Computed values

Sn3S2Se4 in R3, #146 / PET-OMat-S+D3(BJ) (machine-learned potential) (remark: without LO-TO splitting) / top optical phonon 294 cm-1
Ni2PtFe in Pmmm, #47 / DFT-LDA (remark: without LO-TO splitting) / top optical phonon 260 cm-1
Al5Cd2 in I4/mmm, #139 / PET-OMat-S (machine-learned potential) (remark: without LO-TO splitting) / top optical phonon 285 cm-1
ordered PbZr0.5Ti0.5O3 in Amm2, #38 / DFT (PBEsol) (remark: without LO-TO splitting) / top optical phonon 788 cm-1
PdNi in Pmmn / EAM (force field) (remark: without LO-TO splitting) / top optical phonon 254 cm-1
ordered Ta0.5Nb0.5P in Pc, #7 / DFT (PBEsol) (remark: without LO-TO splitting) / top optical phonon 414 cm-1
In6Se5S in Cm, #8 / PET-OMat-S+D3(BJ) (machine-learned potential) (remark: without LO-TO splitting) / top optical phonon 273 cm-1
PtNiSi in I-4m2 / SevenNet-0 (machine-learned potential) (remark: without LO-TO splitting) / top optical phonon 333 cm-1